DFT results

Formula; System; Method; Remark; F 1s BE (vs. E_vac of the adsorbate-free surface, one-point calibration to experiment) [eV]
hydroxylated hexagonal La2O3(0001), with 10.0 OH per nm²; "F atom (bonded to C; one of 6 alike) of intact adsorbed hexafluoroacetylacetone (enol), coverage 0.83 per nm²"; r²SCAN ΔSCF on r²SCAN+rVV10 geometries; "its lab check passed, but had no case like this; one of several forms of this termination; the surface is metastable, as it has a lower form; a bond of the surface opens; a little less sure, as it converged slowly"; 692.04